Formula; Space group; System; Method; Remark; Result
W2Pd3Pt3 intermetallic; #21; -; PBEsol+SOC; -; density of states within about 0.2 eV of the Fermi level 0.650 states/eV per atom
Co5Au; Cmmm; on the lattice of Pd5Au; DFT-r2SCAN; -; "density of states within about 0.2 eV of the Fermi level 1.054 states/eV per atom; spin polarisation near the Fermi level -71.68 %; largest spin moment on one atom 2.089 μB"
SrAuSn2 intermetallic; #63; +2% uniaxial strain parallel to [100]; vdW-DF-cx; -; density of states within about 0.2 eV of the Fermi level 0.345 states/eV per atom
strontium lanthanum nitride (Sr5LaN4); #12; biaxial ε_∥ = +0.5%, (100) plane; DFT-PBEsol; doubtful: the average over energy may be far from the value at the Fermi level itself, and can even change the other way; density of states within about 0.2 eV of the Fermi level 0.309 states/eV per atom
ruthenium gallium boride (Ru3Ga2B2); #65; -; DFT-r2SCAN; -; "density of states within about 0.2 eV of the Fermi level 0.407 states/eV per atom; shear modulus (Hill average) 60.95 GPa; Young's modulus (Hill average) 168.8 GPa; Poisson's ratio (Hill average) 0.385; longitudinal speed of sound in a polycrystal 5.781 km/s; transverse speed of sound in a polycrystal 2.501 km/s"
Li8Ge; I4/mmm; -; DFT-r2SCAN; -; density of states within about 0.2 eV of the Fermi level 0.289 states/eV per atom
Ni7Cu2; C2/m; on the lattice of Pd7Cu2; DFT-PBEsol; -; "density of states within about 0.2 eV of the Fermi level 1.915 states/eV per atom; spin polarisation near the Fermi level -78.52 %; largest spin moment on one atom 0.682 μB"
La2Ni4ZnTl3; P-4m2; -; DFT-r2SCAN; -; density of states within about 0.2 eV of the Fermi level 0.823 states/eV per atom
Re3Fe2Ni2 intermetallic; #44; P = 15 GPa; DFT-r2SCAN; -; "density of states within about 0.2 eV of the Fermi level 0.725 states/eV per atom; spin polarisation near the Fermi level -17.88 %; largest spin moment on one atom 2.552 μB"
Co2Mg3 intermetallic; #164; -; DFT-PBEsol; -; "density of states within about 0.2 eV of the Fermi level 1.280 states/eV per atom; spin polarisation near the Fermi level -62.49 %; largest spin moment on one atom 1.075 μB"
Nb2VW3 intermetallic; #123; -; r2SCAN+SOC; -; density of states within about 0.2 eV of the Fermi level 0.690 states/eV per atom
ordered Ti0.5Hf0.5N; #166; P = 2 GPa; DFT-r2SCAN; -; "density of states within about 0.2 eV of the Fermi level 0.386 states/eV per atom; mean Fermi velocity 6.522 10⁵ m/s"
Nb2S3Te; -; sheet, +1.6% uniaxial strain along a shortest lattice vector, other dimensions held; DFT-HSE06; -; "density of states within about 0.2 eV of the Fermi level 0.388 states/eV per atom; energy relative to the unstrained cell 2.264 meV/atom; uniaxial stress, positive in tension 1.465 N/m"
Ta3WCN2; #44; -; DFT (LDA); -; density of states within about 0.2 eV of the Fermi level 0.317 states/eV per atom
ψ-Au3In2; -; biaxial ε_∥ = +0.8%, (10-10) plane; DFT-HSE06; -; "density of states within about 0.2 eV of the Fermi level 0.225 states/eV per atom; energy relative to the unstrained cell -0.013 meV/atom; mean in-plane stress, positive in tension -0.079 GPa"
Y5Ga4 intermetallic; #12; keeping the La5Ga4 lattice; DFT-PBEsol; -; density of states within about 0.2 eV of the Fermi level 0.884 states/eV per atom
Nb4VRh5; P4/mmm; -; DFT-r2SCAN; -; density of states within about 0.2 eV of the Fermi level 0.867 states/eV per atom
Y3AgPd2Si2Ge; #38; +1% uniaxial strain parallel to [100]; OFR2; -; density of states within about 0.2 eV of the Fermi level 0.561 states/eV per atom
TiV2Mo intermetallic; #71; -; DFT-HSE06; -; "density of states within about 0.2 eV of the Fermi level 0.960 states/eV per atom; mean Fermi velocity 3.746 10⁵ m/s"
WIr4 intermetallic; #87; keeping the WAu4 lattice; DFT (LDA); -; density of states within about 0.2 eV of the Fermi level 1.046 states/eV per atom
Ti2NiPt; Pmm2; at 2 GPa; DFT-HSE06; -; "density of states within about 0.2 eV of the Fermi level 0.574 states/eV per atom; mean Fermi velocity 3.525 10⁵ m/s"
Ca4Cu3Zn; Pmm2; -; DFT-r2SCAN; -; density of states within about 0.2 eV of the Fermi level 0.604 states/eV per atom
SiTe; #74; keeping the SiSe lattice; r2SCAN+rVV10; -; "density of states within about 0.2 eV of the Fermi level 0.188 states/eV per atom; mean Fermi velocity 4.343 10⁵ m/s"
MgMnSi; P4/nmm; -; DFT-HSE06; -; "density of states within about 0.2 eV of the Fermi level 0.287 states/eV per atom; spin polarisation near the Fermi level -17.16 %; largest spin moment on one atom 4.147 μB"
VRh; P4/mmm; +2% uniaxial strain along [100]; TASK; -; "density of states within about 0.2 eV of the Fermi level 1.034 states/eV per atom; mean Fermi velocity 4.535 10⁵ m/s"
Au2CuSn; Fm-3m; -; r2SCAN+rVV10; -; "density of states within about 0.2 eV of the Fermi level 0.257 states/eV per atom; mean Fermi velocity 9.832 10⁵ m/s"
platinum palladium silicide (PtPdSi2); #11; biaxial ε_∥ = -1%, (100) plane; DFT-r2SCAN; -; "density of states within about 0.2 eV of the Fermi level 0.233 states/eV per atom; energy relative to the unstrained cell 3.044 meV/atom; mean in-plane stress, positive in tension -3.052 GPa"
chromium titanium tantalum carbide (Cr2TiTa2C5); #160; -; DFT-r2SCAN; -; "density of states within about 0.2 eV of the Fermi level 0.330 states/eV per atom; spin polarisation near the Fermi level 35.49 %; largest spin moment on one atom 2.484 μB"
CoPtPdNi5 intermetallic; #123; -; rSCAN; -; "density of states within about 0.2 eV of the Fermi level 1.012 states/eV per atom; spin polarisation near the Fermi level -69.90 %; largest spin moment on one atom 2.191 μB"
barium copper silicide (BaCu2Si); #194; -; TM; -; density of states within about 0.2 eV of the Fermi level 0.413 states/eV per atom
potassium zirconium tantalum oxide (K2ZrTaO6); #225; -; N12; -; "density of states within about 0.2 eV of the Fermi level 0.537 states/eV per atom; shear modulus (Hill average) 96.19 GPa; Young's modulus (Hill average) 242.2 GPa; elastic constant C11 364.0 GPa; elastic constant C12 69.51 GPa; elastic constant C44 71.85 GPa"
tantalum molybdenum carbide (Ta3MoC4); #221; -; TM; -; density of states within about 0.2 eV of the Fermi level 0.396 states/eV per atom